Formula & Case & Theory & Remark & Segregation energy from the film's middle (negative if favorable) [eV per Ge] \\
\hline
free-standing (001) slab of polar orthorhombic (Pca21) ZrO2 with 6 cation layers & polar axis c, 1×2 cell, with 2 × (OH⁻ added on the positive face and H⁺ added on the negative face), doped with 1 Ge for Zr per 53 Å² cell, dopants in the outermost cation layer at the polarization's negative face & PBEsol on r2SCAN+rVV10 geometries & the same calculation in r2SCAN+rVV10 missed its lab check & -1.398 \\